Computed values

1. pseudomorphic Ru on clean cubic TaN(100), 3 ML thick: r2SCAN+rVV10 (remark: includes a change of the substrate itself; a form with a torn or sheared substrate is lower; a soft, vacancy-free slab, unlike the real crystal; the slab's layers can slide, which moves energies by 0.2 eV) work function 4.20 eV, shortest distance from the first layer to substrate N 2.10 Å, Bader charge per atom of the first layer -0.26 e, magnitude of the top layer's Hirshfeld spin moment per atom 0.92 μB, top layer's d-band centre relative to the Fermi level -1.52 eV
2. pseudomorphic Ta on clean cubic TaN(100), 3 ML thick: r2SCAN+rVV10 (remark: includes a change of the substrate itself; a soft, vacancy-free slab, unlike the real crystal; the slab's layers can slide, which moves energies by 0.2 eV) work function 4.26 eV, shortest distance from the first layer to substrate N 2.25 Å, Bader charge per atom of the first layer 0.33 e, magnitude of the top layer's Hirshfeld spin moment per atom 0.00 μB, top layer's d-band centre relative to the Fermi level 0.77 eV
3. I/Al3Sc(111) adlayer system with atomic I on the mixed Al/Sc termination, supercell area of 1.16 nm²: rev-vdW-DF2 work function (3.4 per nm²) 4.58 eV, mean Bader charge per adsorbate (3.4 per nm²) -0.63 e, work function (4.3 per nm²) 4.55 eV, mean Bader charge per adsorbate (4.3 per nm²) -0.63 e, work function (5.2 per nm²) 4.58 eV, mean Bader charge per adsorbate (5.2 per nm²) -0.63 e
4. adlayer of vtms on Al-terminated θ-CuAl2(001), 1.83 nm² cell, vtms: vinyltrimethylsilane, SiC5H12: rev-vdW-DF2 work function (0.5 per nm²) 4.02 eV, mean Bader charge per adsorbate (0.5 per nm²) -1.39 e, work function (1.1 per nm²) 4.01 eV, mean Bader charge per adsorbate (1.1 per nm²) -1.40 e, work function (1.6 per nm²) 3.96 eV, work function (2.2 per nm²) 3.98 eV
5. atomic Cl adlayer on Rh(211), supercell area of 1.07 nm²: rev-vdW-DF2 work function (0.9 per nm²) 5.37 eV, mean Bader charge per adsorbate (0.9 per nm²) -0.39 e, work function (3.7 per nm²) 5.69 eV, mean Bader charge per adsorbate (3.7 per nm²) -0.37 e, work function (5.6 per nm²) 5.68 eV, mean Bader charge per adsorbate (5.6 per nm²) -0.36 e
6. TiSi (Pnma), free-standing 1.25 nm thick (001) film, 20 atomic layers, both faces Si/Ti-terminated and cut 1.13 Å above the next Si/Ti layer: PBEsol on rescaled r2SCAN geometries (remark: this method missed its lab check on elements' work functions) work function 3.97 eV
7. pseudomorphic Rh on Nb(110), 2 monolayers: r2SCAN+rVV10 work function 4.97 eV, shortest distance from the first layer to substrate Nb 2.63 Å, Bader charge per atom of the first layer -0.42 e, magnitude of the top layer's Hirshfeld spin moment per atom 1.29 μB, top layer's d-band centre relative to the Fermi level -1.61 eV
8. NH2-covered N-terminated ε-TaN(10-11) surface, supercell area of 1.12 nm²: rev-vdW-DF2 (remark: the surface itself rearranges) work function (11.6 per nm²) 3.06 eV, mean Bader charge per adsorbate (11.6 per nm²) -0.53 e
9. N/IrAl(110) adlayer system with atomic N on the mixed Al/Ir termination, supercell area of 1.02 nm²: rev-vdW-DF2 (remark: the surface itself rearranges; at best metastable in rev-vdW-DF2) work function (13.7 per nm²) 5.09 eV, mean Bader charge per adsorbate (13.7 per nm²) -1.60 e
10. CH3C overlayer on C54 TiSi2(131) (mixed Si/Ti termination, a < b < c), supercell area of 1.11 nm²: rev-vdW-DF2 work function (3.6 per nm²) 3.73 eV, mean Bader charge per adsorbate (3.6 per nm²) -1.53 e, work function (5.4 per nm²) 3.52 eV, mean Bader charge per adsorbate (5.4 per nm²) -1.63 e, work function (7.2 per nm²) 3.50 eV, mean Bader charge per adsorbate (7.2 per nm²) -1.61 e
11. H/Ru(0001) with 7.9 H atoms nm⁻² adsorbed on the originally clean surface, 0.76 nm² supercell: rev-vdW-DF2//r2SCAN+rVV10 (remark: r2SCAN+rVV10 missed its lab check on level shifts) work function 5.26 eV, change in work function from the unmodified surface 0.03 eV
12. NiSi(111) (Ni/Si termination) with a cyclopentadienyl adlayer, supercell area of 1.16 nm²: rev-vdW-DF2 work function (0.9 per nm²) 4.27 eV, mean Bader charge per adsorbate (0.9 per nm²) -1.73 e, work function (1.7 per nm²) 3.81 eV, mean Bader charge per adsorbate (1.7 per nm²) -1.77 e, work function (2.6 per nm²) 3.63 eV, mean Bader charge per adsorbate (2.6 per nm²) -1.79 e
13. initially bare Al(100), after adsorbing 0.8 H per nm², 1.27 nm² cell: rev-vdW-DF2//r2SCAN+rVV10 (remark: r2SCAN+rVV10 missed its lab check on level shifts) work function 4.43 eV, change in work function from the unmodified surface -0.01 eV
14. an adlayer of acac on Co/Si-terminated CoSi(100), 1.56 nm² cell, acac: acetylacetonate: rev-vdW-DF2 work function (0.6 per nm²) 4.38 eV, mean Bader charge per adsorbate (0.6 per nm²) -1.43 e, work function (1.3 per nm²) 4.11 eV, mean Bader charge per adsorbate (1.3 per nm²) -1.46 e, work function (1.9 per nm²) 3.97 eV, mean Bader charge per adsorbate (1.9 per nm²) -1.53 e
15. layer of adsorbed PF3 on silicon-terminated Mo3Si (110), supercell area of 1.35 nm²: rev-vdW-DF2 work function (0.7 per nm²) 4.93 eV, mean Bader charge per adsorbate (0.7 per nm²) -0.21 e, work function (1.5 per nm²) 5.11 eV, mean Bader charge per adsorbate (1.5 per nm²) -0.19 e, work function (2.2 per nm²) 5.23 eV, mean Bader charge per adsorbate (2.2 per nm²) -0.18 e
16. bare TiN(100), inhibitor layer of bis(dimethylamino)dimethylsilane (bound by SiMe2(NMe2)2 → SiC4H12N* + C2H6N*), 1.78 nm² cell, 0.6 molecules per nm²: r2SCAN+rVV10 work function 2.55 eV
17. Ta (Im-3m, cubic), free-standing 0.79 nm diameter [100] nanowire, periodic cell containing 9 atoms: r2SCAN (remark: this method missed its lab check on elements' work functions; magnetic here, unlike the bulk, perhaps spuriously) work function 3.96 eV
18. pseudomorphic Fe/Ru(0001), θ = 1 ML: r2SCAN+rVV10 work function 4.67 eV, shortest distance from the first layer to substrate Ru 2.52 Å, Bader charge per atom of the first layer 0.17 e, magnitude of the top layer's Hirshfeld spin moment per atom 3.04 μB, top layer's d-band centre relative to the Fermi level -1.33 eV
19. clean tungsten (110) surface, inhibitor layer of pinacolborane (bound by HBpin → BC6H12O2* + ½ H2), surface cell area 1.48 nm², 0.7 molecules nm⁻²: r2SCAN+rVV10 (remark: this form may be reached only by further steps) work function 3.91 eV
20. Br/Cu(100) with 1.0 Br atoms nm⁻² adsorbed on the originally clean surface, 1.01 nm² supercell: r2SCAN+rVV10 (remark: this method missed its lab check on level shifts) work function 4.64 eV, change in work function from the unmodified surface 0.05 eV
21. one lead adatom on free-standing graphene bearing a Stone-Wales defect, adsorption minimum, periodically repeated 72-atom sheet: r2SCAN+rVV10 work function (on the atom's side) 3.77 eV
22. H/Ti5Si3(0001) adlayer system with atomic H on the mixed Si/Ti termination, supercell area of 1.44 nm²: rev-vdW-DF2 (remark: lies above a mixture of thinner and denser layers in rev-vdW-DF2; the program warned about an electronic state) work function (10.4 per nm²) 4.33 eV, mean Bader charge per adsorbate (10.4 per nm²) -0.62 e, work function (16.7 per nm²) 4.54 eV, mean Bader charge per adsorbate (16.7 per nm²) -0.60 e
23. Pt (Fm-3m, cubic), free-standing 1.48 nm diameter [100] nanowire, periodic cell containing 45 atoms: r2SCAN on rescaled PBEsol geometries (remark: this method missed its lab check on elements' work functions) work function 5.27 eV
24. RhAl(110) (Al/Rh termination) with a cyclopentadienyl adlayer, supercell area of 1.77 nm²: rev-vdW-DF2 work function (2.3 per nm²) 3.96 eV, mean Bader charge per adsorbate (2.3 per nm²) -0.63 e, work function (2.8 per nm²) 3.83 eV, mean Bader charge per adsorbate (2.8 per nm²) -0.69 e, work function (3.4 per nm²) 4.06 eV, mean Bader charge per adsorbate (3.4 per nm²) -0.53 e
25. pseudomorphic Co film on the bare MgO(100) surface, 3 ML thick: r2SCAN+rVV10 work function 4.39 eV, shortest distance from the first layer to substrate O 2.08 Å, Bader charge per atom of the first layer 0.00 e, magnitude of the top layer's Hirshfeld spin moment per atom 2.04 μB, top layer's d-band centre relative to the Fermi level -1.57 eV
26. an adlayer of SiCl on Si-terminated tetragonal MoSi2(112), 1.24 nm² cell: rev-vdW-DF2 (remark: the surface itself rearranges) work function (3.2 per nm²) 5.15 eV, mean Bader charge per adsorbate (3.2 per nm²) -0.05 e, work function (8.1 per nm²) 5.71 eV, mean Bader charge per adsorbate (8.1 per nm²) -0.03 e
27. lone K atom on free-standing graphene with a triangular tetravacancy (central C and its three neighbours missing) singly H-terminated at its 6 rim sites, adsorption minimum, periodically repeated 74-atom sheet: r2SCAN+rVV10 work function (on the atom's side) 3.24 eV
28. Cl/Ir(111) with 7.9 Cl atoms nm⁻² adsorbed on the originally clean surface, 0.76 nm² supercell: r2SCAN+rVV10 (remark: this method missed its lab check on level shifts) work function 6.03 eV, change in work function from the unmodified surface 0.38 eV
29. pseudomorphic Os/Zr(0001), 2 ML thick: r2SCAN+rVV10 (remark: the slab's magnetism may be an artefact) work function 4.74 eV, shortest distance from the first layer to substrate Zr 2.81 Å, magnitude of the top layer's Hirshfeld spin moment per atom 1.76 μB, top layer's d-band centre relative to the Fermi level -1.59 eV
30. an adlayer of NH2 on Si-terminated NbSi2(10-12), 1.53 nm² cell: rev-vdW-DF2 (remark: the surface itself rearranges) work function (7.8 per nm²) 2.50 eV, mean Bader charge per adsorbate (7.8 per nm²) -0.76 e, work function (9.8 per nm²) 2.19 eV, mean Bader charge per adsorbate (9.8 per nm²) -0.77 e, work function (11.7 per nm²) 2.40 eV, mean Bader charge per adsorbate (11.7 per nm²) -0.76 e
31. one Pb atom on free-standing monolayer 1H-TaS2 with two S vacancies, one in each face and as close as they can be, where it lands, in a periodic sheet of 46 atoms: rev-vdW-DF2 work function (on the atom's side) 5.57 eV
32. WSi2 (I4/mmm, tetragonal), free-standing 0.68 nm thick (110) film, thickness: 3 atomic layers, adsorbate: F (ordered, top side only), coverage: 5.6 atoms/nm²: RPBE on rescaled r2SCAN geometries (remark: this method missed its lab check on elements' work functions) work function (mean of the top and bottom faces) 5.12 eV